Simulation summary

Formula & Space group & Case & Method & Result \\
\hline
Sc-Ir-Ni compound Sc$_{3}$Ir$_{2}$Ni & P4/mmm, no. 123 & - & PBEsol & elastic constant C33 234.0 GPa; elastic constant C44 74.53 GPa; Poisson's ratio (Hill average) 0.306; longitudinal speed of sound in a polycrystal 5.001 km/s; transverse speed of sound in a polycrystal 2.645 km/s; elastic Debye temperature 349.6 K \\
Zr-Ru-Bi compound Zr$_{6}$RuBi$_{2}$ & P31m, no. 157 & Zr$_\text{Bi}$[0], supercell size: 27 atoms & r2SCAN & mean outward shift of the defect site's first shell of neighbours 0.023 Å; largest shift of a host atom 0.186 Å \\